- HfNi3 [P63/mmc]: r2SCAN meta-GGA density 11.70 g/cm³, energy above competing phases 11 meV/atom, cohesive energy 5.57 eV/atom, states at Fermi level 0.27 per eV per atom